Computed values

compound, method, interfacial separation [Å]
W(110) on SiO2(001) (α-cristobalite structure), r²SCAN+rVV10, 1.58